Simulation summary

When Sc5Zn2Sb [I4/mcm] is calculated with r2SCAN meta-GGA, the ρλ product along the least favorable axis is 39.3 ×10⁻¹⁶ Ω m².
We ran r2SCAN meta-GGA on Ca$_{7}$Sn$_{3}$O$_{2}$ [Cmmm] and found that its ρλ product along the least favorable axis is 118 ×10⁻¹⁶ Ω m².